mBEEF run on WMoO6 in #160, +2% [0001] uniaxial strain, lateral dimensions fixed finished: calculated Eg = 2.57 eV
WC run on MgZr2Zn in #123 (remark: doubtful) finished: mean Fermi velocity ⟨vF⟩ = 3.348 10⁵ m/s
PET-OMat-S (machine-learned potential) run on TiHfCAs in P-6m2 (remark: without LO-TO splitting) finished: ω_max(Γ) = 544 cm-1
PBEsol run on Mg3CdSTe3 in #160 (remark: without LO-TO splitting) finished: ω_max(Γ) = 299 cm-1
PBEsol run on Ti6ZnAs2 in #189 finished: DOS within ~0.2 eV of EF = 0.698 states/eV per atom, G_VRH = 78.99 GPa, polycrystalline Young's modulus (Hill) = 200.1 GPa, elastic stiffness constant C11 = 254.9 GPa, elastic stiffness constant C12 = 99.58 GPa, elastic stiffness constant C13 = 97.30 GPa
PBEsol+DMFT run on ZrTi3Te8 in #166, ε_[1-100] = -1%, uniaxial finished: highest long-lived on-site d-electron moment in the paramagnetic (PM) phase = 0.131 Bohr magnetons, maximum equal-time d-shell moment = 1.536 Bohr magnetons, quasiparticle mass renormalization = 1.129
GFN1-xTB (tight binding) run on InGaAlAs3 in #156, ε_[0001] = -3%, uniaxial finished: E(ε) − E(0) = 5.004 meV per atom, uniaxial stress σ (positive in tension) = -2.290 GPa
r2SCAN run on Ga3Al2N2Sb3 in #160 finished: DOS within ~0.2 eV of EF = 0.201 states/eV per atom